DFT results

AuSnSb (P3m1) was studied in vdW-DF-cx, where its bulk modulus equals 69 GPa.